CaTa4N3 (space group R-3m, #166)
functional: r2SCAN
mass density: 12.52 g/cm^3
energy above the lowest-energy combination of other phases: 46 meV atom⁻¹
atomization energy per atom: 7.14 eV/atom
D(EF): 0.33 per eV per atom